Relaxed structures from a DFT study of interstitial Ag at the perfect screw dislocation in ZnS (F-43m)

They can include metastable forms and reference structures, such as a clean host or a free molecule. Learned potentials proposed many of the starting structures, and made any amorphous part.

The defect in the dipole's cell (AgS288Zn288, charge -1), relaxed in r2SCAN:
577
Lattice="20.1315 -18.6379 1.9058 19.5898 18.6379 -1.9058 0 0 15.2456" pbc="T T T"
S 11.771 8.852 -0.816
Zn 27.184 9.749 -0.757
S 16.171 5.775 -0.583
S 22.773 5.865 -0.572
S 24.975 8.989 -0.617
Zn 13.964 9.638 -0.604
Zn 18.365 6.577 -0.528
S 18.368 8.909 -0.502
Zn 20.56 9.711 -0.503
S 13.967 11.961 -0.494
S 20.552 12.042 -0.363
Zn 16.144 12.773 -0.357
Zn 22.741 12.841 -0.422
S 22.701 15.17 -0.185
S 16.115 15.095 -0.076
Zn 18.286 15.909 -0.08
S 1.886 -0.375 0.174
Zn 4.064 0.431 0.219
Zn 37.187 0.364 0.263
Zn 11.915 -2.746 0.386
S 35.006 -0.441 0.36
S 8.47 -0.349 0.408
S 4.036 2.753 0.443
Zn 32.713 3.441 0.63
Zn 6.226 3.536 0.618
Zn 30.49 0.315 0.698
S 6.229 5.86 0.667
S 30.513 2.665 0.808
S 32.708 5.785 0.777
Zn 8.441 6.595 0.896
Zn 29.696 -5.928 0.994
S 29.726 -3.604 0.974
Zn 28.294 6.613 0.991
Zn 9.791 -5.76 1.124
S 10.661 2.671 1.07
Zn 26.077 3.541 1.137
S 28.288 8.953 1.118
Zn 10.653 9.654 1.055
Zn 10.638 0.347 1.158
S 12.868 5.756 1.169
S 26.081 5.875 1.175
S 7.589 -6.551 1.307
S 28.314 -0.448 1.265
Zn 12.875 3.425 1.283
Zn 15.066 6.544 1.313
Zn 21.668 6.618 1.345
S 15.07 8.873 1.312
Zn 23.865 9.747 1.31
S 9.803 -3.427 1.358
S 17.286 2.681 1.435
S 23.878 2.767 1.37
S 19.474 5.818 1.381
S 21.671 8.951 1.392
Zn 17.26 9.673 1.408
Zn 23.878 0.441 1.543
Zn 19.478 3.485 1.459
S 17.253 12.001 1.54
S 23.861 12.079 1.46
Zn 5.293 -2.659 1.641
S 15.125 -0.464 1.555
Zn 17.311 0.35 1.629
Zn 19.437 12.806 1.56
Zn 31.832 -2.766 1.73
S 21.695 -0.371 1.651
S 19.398 15.133 1.799
Zn 21.577 15.942 1.751
S 19.587 -3.518 2.001
Zn 21.749 -2.69 1.97
S 26.249 -3.446 2.132
Zn 15.246 -2.769 2.053
S 5.171 -0.354 2.108
S 38.308 -0.409 2.142
Zn 0.768 0.396 2.103
Zn 19.755 -15.148 2.321
S 17.502 -6.642 2.332
S 24.126 -6.566 2.348
Zn 19.692 -5.84 2.267
S 13.074 -3.56 2.297
Zn 33.839 0.317 2.307
Zn 7.341 0.452 2.318
S 17.565 -15.944 2.369
S 19.749 -12.818 2.425
Zn 21.944 -12.022 2.439
S 21.943 -9.691 2.42
Zn 17.519 -8.97 2.439
Zn 15.321 -12.086 2.527
Zn 24.144 -8.897 2.493
Zn 13.101 -5.875 2.543
Zn 26.329 -5.777 2.47
Zn 28.403 -2.631 2.542
S 31.658 -0.502 2.499
S 33.829 2.661 2.506
S 7.341 2.767 2.536
S 15.322 -9.753 2.572
S 28.572 -9.715 2.7
Zn 29.401 3.484 2.744
Zn 31.604 6.585 2.708
S 9.551 5.806 2.836
Zn 10.901 -8.918 2.856
S 30.793 -6.666 2.935
Zn 9.546 3.476 2.931
S 29.4 5.828 2.87
S 10.898 -6.581 2.983
S 27.174 2.812 3.032
Zn 11.759 6.56 3.046
S 11.759 8.888 2.988
Zn 27.14 0.499 3.091
Zn 24.978 6.643 3.102
Zn 27.185 9.747 3.051
Zn 6.472 -5.78 3.246
S 11.806 -0.524 3.21
S 13.98 2.638 3.215
S 16.174 5.775 3.23
S 22.78 5.856 3.24
S 24.98 8.978 3.191
Zn 13.957 9.66 3.204
Zn 32.975 -5.883 3.303
Zn 16.175 3.441 3.325
Zn 22.785 3.521 3.29
Zn 18.368 6.576 3.287
S 18.37 8.908 3.311
Zn 20.561 9.71 3.31
S 13.948 11.983 3.312
Zn 8.592 -2.618 3.418
S 24.967 -0.34 3.446
Zn 13.986 0.3 3.418
S 20.591 2.723 3.37
S 20.554 12.04 3.447
Zn 22.743 12.841 3.39
S 6.423 -3.443 3.496
Zn 16.132 12.777 3.45
S 32.926 -3.574 3.627
S 18.432 -0.416 3.561
Zn 20.62 0.392 3.564
S 22.701 15.17 3.623
Zn 35.093 -2.766 3.743
S 16.092 15.1 3.713
Zn 18.268 15.908 3.723
S 22.794 -3.492 3.898
Zn 18.526 -2.735 3.908
Zn 24.938 -2.659 3.851
S 16.349 -3.548 3.978
S 1.884 -0.377 3.985
Zn 4.062 0.432 4.031
Zn 37.166 0.354 4.074
S 20.868 -15.915 4.214
S 20.793 -6.613 4.188
Zn 16.402 -5.869 4.236
Zn 22.988 -5.807 4.223
Zn 11.919 -2.746 4.2
S 34.981 -0.448 4.17
S 8.472 -0.349 4.22
Zn 16.434 -15.19 4.294
Zn 23.057 -15.117 4.258
S 23.053 -12.79 4.347
Zn 18.629 -12.065 4.337
S 18.626 -9.734 4.343
Zn 20.821 -8.939 4.316
S 4.037 2.754 4.255
S 16.433 -12.855 4.417
S 25.251 -9.677 4.415
S 14.211 -6.651 4.438
S 27.45 -6.585 4.403
Zn 6.227 3.542 4.429
Zn 32.717 3.456 4.441
Zn 25.252 -12.003 4.464
Zn 14.215 -8.978 4.491
S 29.612 -3.451 4.515
Zn 30.442 0.357 4.498
S 6.233 5.867 4.479
Zn 27.463 -8.91 4.572
S 30.514 2.703 4.614
S 32.713 5.798 4.588
S 12.008 -9.715 4.732
Zn 29.63 -5.762 4.737
Zn 8.443 6.615 4.709
Zn 28.298 6.624 4.805
Zn 10.638 9.735 4.844
Zn 9.794 -5.76 4.935
S 28.239 -0.271 4.944
S 10.663 2.674 4.88
S 28.291 8.963 4.93
Zn 10.64 0.349 4.969
Zn 26.083 3.558 4.976
S 12.869 5.762 4.967
S 26.085 5.89 4.993
S 7.591 -6.552 5.118
Zn 12.875 3.431 5.088
Zn 15.065 6.554 5.12
S 15.067 8.883 5.115
Zn 23.87 9.743 5.118
S 9.807 -3.428 5.17
S 17.292 2.682 5.247
S 23.893 2.761 5.191
S 19.48 5.817 5.194
Zn 21.675 6.615 5.155
S 21.675 8.949 5.204
Zn 17.259 9.679 5.216
Zn 19.486 3.484 5.271
S 17.252 12.007 5.343
S 23.863 12.076 5.27
S 15.131 -0.462 5.368
Zn 17.319 0.351 5.444
Zn 23.924 0.427 5.382
Zn 19.436 12.809 5.367
Zn 5.294 -2.659 5.451
Zn 31.659 -2.733 5.514
S 21.732 -0.377 5.484
S 19.398 15.136 5.596
Zn 21.577 15.943 5.557
S 25.955 -3.55 5.723
S 19.622 -3.511 5.837
Zn 21.805 -2.699 5.835
Zn 15.254 -2.766 5.871
Zn 28.05 -2.515 5.95
S 5.171 -0.354 5.918
S 38.302 -0.409 5.948
Zn 0.764 0.396 5.912
Zn 19.748 -15.157 6.131
S 17.508 -6.637 6.147
Zn 19.699 -5.835 6.084
S 13.081 -3.556 6.111
Zn 33.814 0.324 6.114
Zn 7.341 0.452 6.128
S 17.557 -15.952 6.178
S 19.742 -12.827 6.236
Zn 21.936 -12.034 6.25
S 21.927 -9.708 6.229
S 24.085 -6.606 6.154
Zn 26.285 -5.802 6.237
Zn 15.326 -12.08 6.339
Zn 17.523 -8.965 6.252
Zn 24.126 -8.922 6.304
S 31.618 -0.461 6.296
S 33.834 2.672 6.314
S 7.341 2.768 6.346
S 15.326 -9.747 6.384
Zn 13.106 -5.871 6.357
S 28.572 -9.693 6.511
Zn 31.613 6.599 6.52
Zn 29.412 3.506 6.564
S 9.551 5.809 6.644
Zn 10.904 -8.911 6.668
S 30.753 -6.568 6.699
Zn 9.546 3.479 6.74
S 29.409 5.848 6.684
S 10.902 -6.575 6.795
Zn 11.759 6.566 6.838
S 11.757 8.893 6.762
S 27.196 2.823 6.858
Zn 24.981 6.651 6.92
Zn 27.188 9.751 6.865
S 11.806 -0.521 7.02
Zn 27.244 0.48 6.952
S 13.98 2.642 7.021
S 16.173 5.78 7.036
S 24.982 8.985 7.006
Zn 13.948 9.679 7.002
Zn 6.473 -5.781 7.057
Zn 32.948 -5.827 7.104
Zn 16.175 3.447 7.132
Zn 22.793 3.522 7.102
S 22.785 5.857 7.053
Zn 18.368 6.58 7.095
S 18.369 8.913 7.119
Zn 20.561 9.711 7.119
S 13.948 12.006 7.096
Zn 8.592 -2.618 7.229
Zn 13.986 0.304 7.226
S 20.598 2.725 7.183
Zn 22.743 12.839 7.2
S 6.423 -3.444 7.307
S 25.054 -0.341 7.279
S 20.552 12.043 7.256
Zn 16.133 12.793 7.25
S 32.887 -3.515 7.387
S 18.443 -0.412 7.376
Zn 20.634 0.393 7.377
S 22.699 15.169 7.431
Zn 35.072 -2.747 7.526
S 16.103 15.118 7.494
Zn 18.279 15.917 7.519
Zn 18.546 -2.73 7.733
Zn 25.142 -2.668 7.687
S 16.366 -3.54 7.795
S 22.921 -3.467 7.758
S 1.883 -0.376 7.794
Zn 4.061 0.431 7.84
Zn 37.17 0.363 7.88
S 20.867 -15.915 8.024
S 20.812 -6.599 8.003
Zn 23.009 -5.787 8.036
Zn 11.92 -2.743 8.011
S 34.983 -0.43 7.969
S 8.471 -0.349 8.03
Zn 16.44 -15.185 8.104
Zn 23.056 -15.115 8.07
Zn 18.636 -12.058 8.148
Zn 20.831 -8.927 8.128
Zn 16.411 -5.862 8.05
S 4.035 2.753 8.066
S 16.44 -12.848 8.228
S 23.055 -12.787 8.158
S 18.635 -9.726 8.155
S 25.256 -9.671 8.226
S 27.46 -6.55 8.196
Zn 28.417 -2.359 8.186
Zn 6.225 3.538 8.24
Zn 25.254 -11.997 8.277
Zn 14.222 -8.969 8.303
S 14.219 -6.642 8.251
Zn 30.565 0.411 8.326
Zn 32.752 3.491 8.253
S 6.229 5.861 8.291
Zn 27.461 -8.876 8.38
S 30.557 2.753 8.429
S 32.731 5.826 8.4
S 12.014 -9.701 8.544
Zn 8.437 6.607 8.518
Zn 29.688 -5.836 8.63
Zn 28.303 6.628 8.621
Zn 9.795 -5.757 8.747
S 10.661 2.674 8.689
S 28.294 8.967 8.745
Zn 10.673 9.619 8.686
Zn 10.637 0.349 8.778
Zn 26.094 3.563 8.788
S 12.864 5.764 8.768
S 26.089 5.896 8.81
S 7.593 -6.549 8.93
S 28.359 -0.087 8.895
Zn 12.873 3.433 8.893
Zn 15.06 6.559 8.923
S 15.061 8.89 8.914
Zn 23.87 9.743 8.933
S 9.808 -3.425 8.982
S 23.904 2.763 9.004
S 19.478 5.821 9.002
Zn 21.675 6.617 8.965
S 21.673 8.951 9.014
Zn 17.253 9.686 9.021
S 17.29 2.687 9.055
Zn 19.485 3.488 9.077
S 17.247 12.016 9.147
S 23.861 12.077 9.083
S 15.13 -0.458 9.176
Zn 17.316 0.357 9.249
Zn 23.947 0.427 9.174
Zn 19.434 12.814 9.175
S 29.868 -3.692 9.295
Zn 5.292 -2.661 9.26
S 21.753 -0.371 9.297
S 19.396 15.142 9.403
Zn 21.578 15.945 9.366
Zn 31.905 -2.767 9.454
S 19.666 -3.498 9.657
S 26.24 -3.432 9.663
Zn 15.254 -2.761 9.68
Zn 21.86 -2.692 9.652
S 5.17 -0.355 9.728
Zn 0.768 0.402 9.721
S 38.307 -0.4 9.755
Zn 19.754 -15.146 9.942
Zn 19.715 -5.823 9.897
S 13.082 -3.553 9.921
Zn 33.869 0.346 9.938
Zn 7.34 0.449 9.938
S 17.564 -15.942 9.989
S 19.752 -12.814 10.047
S 21.948 -9.686 10.04
S 17.523 -6.624 9.96
S 24.142 -6.56 9.963
Zn 21.947 -12.016 10.06
Zn 17.535 -8.953 10.063
Zn 24.148 -8.885 10.11
Zn 26.351 -5.732 10.051
S 31.702 -0.466 10.122
S 33.854 2.689 10.13
Zn 15.343 -12.062 10.15
S 15.338 -9.731 10.196
Zn 13.108 -5.867 10.168
S 7.338 2.763 10.157
S 28.573 -9.705 10.317
Zn 31.617 6.602 10.334
Zn 29.429 3.503 10.381
Zn 10.907 -8.907 10.481
S 9.549 5.798 10.454
S 29.414 5.847 10.5
S 30.835 -6.727 10.568
S 10.904 -6.571 10.608
Zn 9.543 3.47 10.552
S 11.777 8.839 10.614
S 27.195 2.864 10.701
Zn 11.767 6.522 10.667
Zn 24.983 6.643 10.74
Zn 27.186 9.748 10.679
S 11.802 -0.522 10.828
S 13.975 2.643 10.829
S 16.167 5.783 10.842
S 24.981 8.979 10.82
Zn 13.963 9.646 10.826
Zn 32.981 -5.874 10.932
Zn 6.472 -5.782 10.869
Zn 27.224 0.554 10.853
Zn 16.169 3.449 10.938
Zn 22.794 3.522 10.91
S 22.784 5.858 10.865
Zn 18.362 6.584 10.901
S 18.363 8.917 10.925
Zn 20.557 9.715 10.927
S 13.972 11.967 10.933
Zn 8.588 -2.619 11.04
Ag 28.249 -2.461 11.031
Zn 13.98 0.305 11.032
S 20.596 2.73 10.991
Zn 22.739 12.843 11.01
S 6.419 -3.445 11.118
S 25.045 -0.308 11.113
S 20.548 12.046 11.066
Zn 16.147 12.78 11.073
S 18.439 -0.407 11.18
Zn 20.629 0.4 11.174
S 22.696 15.172 11.243
S 33.063 -3.566 11.295
Zn 18.31 15.917 11.349
Zn 35.194 -2.74 11.368
S 16.145 15.103 11.351
Zn 18.547 -2.725 11.532
Zn 25.183 -2.622 11.526
S 16.368 -3.537 11.601
S 22.992 -3.453 11.597
S 1.884 -0.374 11.604
Zn 4.063 0.432 11.651
Zn 37.196 0.375 11.698
S 20.871 -15.909 11.835
S 20.835 -6.585 11.815
Zn 23.036 -5.784 11.842
Zn 11.913 -2.744 11.819
S 8.469 -0.351 11.842
S 35.019 -0.427 11.795
Zn 16.456 -15.17 11.919
Zn 23.059 -15.11 11.88
Zn 20.843 -8.916 11.938
Zn 16.413 -5.859 11.86
S 4.035 2.755 11.877
S 16.45 -12.835 12.04
S 23.058 -12.781 11.969
Zn 18.646 -12.047 11.96
S 18.646 -9.715 11.966
S 25.262 -9.664 12.035
S 27.482 -6.551 12.025
Zn 25.256 -11.992 12.086
Zn 14.226 -8.967 12.115
S 14.222 -6.64 12.062
Zn 30.523 0.327 12.122
Zn 6.226 3.538 12.051
Zn 32.73 3.461 12.064
S 6.228 5.862 12.101
Zn 27.471 -8.882 12.185
S 30.537 2.685 12.241
S 32.721 5.802 12.212
Zn 8.44 6.6 12.328
S 12.017 -9.7 12.357
Zn 29.738 -5.91 12.422
Zn 28.299 6.619 12.435
S 10.661 2.668 12.502
Zn 10.667 9.616 12.497
Zn 9.792 -5.758 12.559
S 29.885 -3.642 12.648
S 28.347 -0.371 12.633
Zn 10.636 0.344 12.591
Zn 26.088 3.553 12.639
S 12.87 5.746 12.599
S 26.085 5.886 12.637
S 28.291 8.958 12.557
S 7.59 -6.551 12.743
Zn 12.875 3.417 12.714
Zn 15.066 6.543 12.743
S 15.071 8.871 12.741
Zn 23.865 9.747 12.74
S 9.802 -3.427 12.793
S 23.89 2.769 12.824
S 19.471 5.824 12.81
Zn 21.668 6.62 12.772
S 21.669 8.954 12.822
Zn 17.259 9.675 12.84
S 17.282 2.688 12.862
Zn 19.475 3.492 12.881
S 23.858 12.08 12.892
S 15.12 -0.459 12.983
Zn 23.914 0.438 13
S 17.255 12.004 12.972
Zn 19.439 12.809 12.993
Zn 5.29 -2.66 13.072
S 21.729 -0.368 13.104
Zn 17.304 0.358 13.051
Zn 31.909 -2.78 13.237
S 19.406 15.136 13.235
Zn 21.584 15.944 13.185
S 19.658 -3.5 13.456
Zn 15.241 -2.763 13.48
Zn 21.844 -2.686 13.451
S 5.169 -0.354 13.54
Zn 0.777 0.403 13.536
S 26.316 -3.464 13.632
S 38.319 -0.401 13.574
Zn 19.715 -5.826 13.704
S 13.072 -3.557 13.728
Zn 33.856 0.33 13.747
S 17.574 -15.934 13.804
Zn 19.762 -15.141 13.755
S 17.523 -6.628 13.768
S 24.136 -6.568 13.782
Zn 7.339 0.449 13.751
S 19.754 -12.811 13.86
Zn 21.949 -12.016 13.872
S 21.948 -9.686 13.853
Zn 17.532 -8.958 13.873
Zn 24.149 -8.898 13.922
Zn 26.343 -5.808 13.894
S 31.684 -0.49 13.941
S 33.842 2.673 13.942
Zn 15.334 -12.073 13.962
S 15.334 -9.74 14.007
Zn 13.103 -5.871 13.978
S 7.338 2.764 13.968
S 28.571 -9.71 14.13
Zn 31.603 6.579 14.143
Zn 29.408 3.461 14.179
Zn 10.903 -8.913 14.293
Zn 28.502 -3.136 14.305
S 9.55 5.798 14.266
S 29.401 5.809 14.308
S 30.823 -6.716 14.387
S 10.9 -6.577 14.419
Zn 9.545 3.468 14.364
S 27.204 2.715 14.496
Zn 11.764 6.53 14.483
Zn 24.969 6.658 14.546
S 11.803 -0.524 14.643
Zn 27.226 0.354 14.578
S 13.977 2.637 14.65
Zn 32.988 -5.905 14.745
Zn 6.47 -5.78 14.68
Zn 22.769 3.533 14.719
S 20.578 2.733 14.798
Zn 16.172 3.441 14.757
S 6.419 -3.443 14.93
Zn 8.588 -2.618 14.852
S 25.016 -0.356 14.914
Zn 13.983 0.299 14.85
S 18.416 -0.412 14.984
Zn 20.598 0.405 14.977
S 33.02 -3.59 15.096
Zn 35.166 -2.754 15.184
Zn 18.511 -2.73 15.319
S 16.341 -3.548 15.402
S 22.94 -3.47 15.391
Zn 25.122 -2.653 15.425
S 20.873 -15.909 15.649
S 20.819 -6.596 15.626
Zn 16.446 -15.179 15.73
Zn 23.061 -15.112 15.693
Zn 16.401 -5.869 15.666
Zn 23.015 -5.796 15.662
S 23.055 -12.785 15.781
Zn 18.638 -12.055 15.772
S 18.638 -9.723 15.778
Zn 20.835 -8.927 15.751
S 16.442 -12.845 15.852
Zn 25.253 -12.001 15.899
S 25.252 -9.673 15.85
Zn 14.215 -8.98 15.925
S 14.211 -6.652 15.871
S 27.461 -6.586 15.86
Zn 27.464 -8.917 16.007
S 12.007 -9.719 16.167
